First-principles data

With DFT (r2SCAN), we obtain for orthorhombic Ag3Ba4Ga (space group Pmm2) a DOS at E_F of 0.65 per eV per atom.
With DFT (r2SCAN), we obtain for monoclinic Ba3Rh4Zn2 (space group C2/m) a DOS at E_F of 0.34 per eV per atom.
Calculations on monoclinic IrLa3Si3 (space group C2/m) with DFT (r2SCAN) yield a DOS at E_F of 0.60 per eV per atom.
With DFT (r2SCAN), we obtain for Hf4RuZn3 (space group P4/mmm) a DOS at E_F of 0.27 per eV per atom.
With DFT (r2SCAN), we obtain for orthorhombic Ca3Rh3Zn (space group Cmcm) a DOS at E_F of 0.38 per eV per atom.
With DFT (r2SCAN), we obtain for orthorhombic Au3Bi2Ge (space group Imm2) a DOS at E_F of 0.38 per eV per atom.
With DFT (r2SCAN), we obtain for ZnIn (space group Pm-3m) a DOS at E_F of 0.37 per eV per atom.
Calculations on Hf4AlP (space group P4/mcc) with DFT (r2SCAN) yield a DOS at E_F of 0.39 per eV per atom.